Formula & Symmetry & System & Method & Remark & Result & experiment \\
\hline
topaz (Al$_2$SiO$_4$F$_2$) & - & (110) surface plane, a half-occupied layer of O termination above Al, O, O, SiF$_2$, AlO, AlO, SiF$_2$, O, O, Al, 2 O and Al & DFT-r2SCAN & - & filled surface states above valence top 0.66 eV; empty surface states below conduction bottom 0.73 eV; tensile surface stress averaged over directions 1.0 N/m & - \\
ZnGeAsP & Cc, no. 9 & point defect $\mathrm{Al_{Zn}}$, in the growth that favours it most & r²SCAN with HSE06 band edges & - & formation energy with Fermi level in mid gap 0.59 eV & - \\
α-copper(II) arsenate & P2$_1$/c, no. 14 & (100) surface plane, Cu termination above a half-occupied layer of O and O, from the bulk band edges & DFT-r2SCAN & - & ionization potential 6.40 eV & - \\
Hf$_4$AlSi$_4$ & C2/m, no. 12 & (11$\bar{2}$) surface plane, Al termination above Si and, on the other side, Si termination above Hf & DFT-r2SCAN & - & mean surface energy 1.55 J/m²; mean tensile surface stress averaged over directions 2.0 N/m & - \\
Co$_3$Ni$_4$ & I4/mmm, no. 139 & (107) surface plane, Co$_3$Ni$_4$ termination above Co$_3$Ni$_4$ & DFT-r2SCAN & - & moment within spheres of topmost atoms (Ni) 0.81 μB; moment within spheres of topmost atoms (Co) 2.03 μB & - \\
HfSiO$_4$ (hafnium silicate) & I4$_1$/amd, no. 141 & $\mathrm{N_{O}}$–$\mathrm{N_{O}}$ & DFT-HSE06 & - & binding energy (positive if they attract) (Fermi level at mid-gap) -0.37 eV; binding energy (positive if they attract) (Fermi level at the conduction band's bottom) -0.37 eV; binding energy (positive if they attract) (between neutral defects) 1.32 eV & - \\
BiMg$_2$O$_2$(PO$_4$) & Pnma, no. 62 & point defect $\mathrm{Mg_{Bi}}$ & DFT-HSE06 & - & transition level above valence band (+1/0) 0.87 eV; transition level below conduction band (+1/0) 4.21 eV; transition level above valence band (0/-1) 0.91 eV; transition level below conduction band (0/-1) 4.17 eV & - \\
ZnAlSbTe & R3m, no. 160 & point defect $\mathrm{v_{Al}}$ & r²SCAN+rVV10 with HSE06 band edges & further charges may be stable & transition level above valence band (+1/-1) 0.52 eV; transition level below conduction band (+1/-1) 1.53 eV; transition level above valence band (-1/-2) 0.54 eV; transition level below conduction band (-1/-2) 1.51 eV; transition level above valence band (-2/-3) 1.30 eV; transition level below conduction band (-2/-3) 0.75 eV & - \\
AcScF$_6$ & R$\bar{3}$, no. 148 & point defect $\mathrm{F_{i}}$ & DFT-HSE06 & - & transition level above valence band (+1/0) 0.95 eV; transition level below conduction band (+1/0) 8.08 eV; transition level above valence band (0/-1) 2.35 eV; transition level below conduction band (0/-1) 6.69 eV & - \\
benitoite-type BaSi$_4$O$_9$ & - & point defect $\mathrm{v_{Ba}}$, in the growth that favours it most & r²SCAN with HSE06 band edges & further charges may be stable & formation energy with Fermi level in mid gap 1.41 eV & - \\
Mn$_{0.75}$Fe$_{0.25}$Sn$_2$ & I4/mcm, no. 140 & random substitutional alloy & DFT-r2SCAN & - & mixing energy 4.8 meV/atom; interaction parameter 0.078 eV per shared site; net spin moment 0.00 μB/atom; density 7.84 g/cm³; volume above Vegard's law 0.2 % & - \\
LaNiI & P$\bar{3}$m1, no. 164 & - & r²SCAN+rVV10 & - & exfoliation energy 14.9 meV/Å²; exfoliation energy 38 meV/atom; layer ionisation energy 4.70 eV & - \\
V$_2$O$_3$(SeO$_3$)$_2$ & P2$_1$/c, no. 14 & - & r²SCAN+rVV10 & - & nearest neighbours (V–O) 1.57 Å; nearest neighbours (Se–O) 1.70 Å & - \\
Li$_3$AlN$_2$ (lithium aluminum nitride) & Ia$\bar{3}$, no. 206 & point defect $\mathrm{N_{i}}$ & r²SCAN with HSE06 band edges & - & transition level above valence band (+2/+1) 0.64 eV; transition level below conduction band (+2/+1) 3.51 eV; transition level above valence band (0/-1) 2.80 eV; transition level below conduction band (0/-1) 1.35 eV & - \\
La15GdO24 & C2 & (001) surface, ending in La3GdO6 over LaO2, from the bulk band edges & DFT-r2SCAN & - & electron affinity 0.59 eV & - \\
KLi$_2$(OH)$_3$ & P2$_1$/m, no. 11 & (10$\bar{1}$) surface plane, H termination above KH & r²SCAN+rVV10 & - & filled surface states above valence top 0.22 eV; tensile surface stress averaged over directions 0.2 N/m & - \\
β-SnS & Cmcm & (111) surface, ending in SnS over SnS, from the bulk band edges & DFT-HSE06 & - & electron affinity 3.98 eV & SnS (Pnma): electron affinity 3.65 eV (single crystal, 300 K, XPS and IPES) \\
Zn$_4$B$_6$O$_{12}$Se & I$\bar{4}$3m, no. 217 & (110) surface plane, a half-occupied layer of B termination above 2 O, from the bulk band edges & DFT-HSE06 & - & ionization potential 8.48 eV & - \\
Be$_2$PN$_3$ & Cmc2$_1$, no. 36 & point defect $\mathrm{S_{N}}$, site 8b at 0.16 0.17 0.38, in the growth that favours it most & r²SCAN with HSE06 band edges & - & formation energy with Fermi level in mid gap 3.02 eV & - \\
Sc7BCl12 & R3 & (10-10) surface, ending in Cl over Cl, Cl (out of ScCl), Sc, Cl, Sc, Cl, ScCl and ScB, from the bulk band edges & DFT-r2SCAN & - & ionization potential 4.14 eV & - \\
β-K2SO4-type rubidium tetrachlorocobaltate & - & (001) surface plane, Rb termination above 2 Cl & r²SCAN+U+rVV10 & - & outer atoms move out from slab middle (Rb) -0.08 Å & - \\
BiCuOSe & P4/nmm & (101) surface, ending in Bi over CuO, from the bulk band edges & DFT-r2SCAN & - & electron affinity 3.24 eV & - \\
monoclinic hafnium oxide & - & $\mathrm{Mg_{Hf}}$–$\mathrm{Mg_{Hf}}$ & DFT-r2SCAN & - & metastable transition level above valence band (-2/-3) 1.19 eV & - \\
ZB gallium arsenide & - & $\mathrm{v_{Ga}}$–$\mathrm{Zn_{Ga}}$ & DFT-HSE06 & the host may rearrange around Zn_Ga–v_Ga(-1); Zn_Ga–v_Ga can rearrange into a lower defect & transition level above valence band (-1/-2) 0.49 eV; transition level below conduction band (-1/-2) 0.86 eV & - \\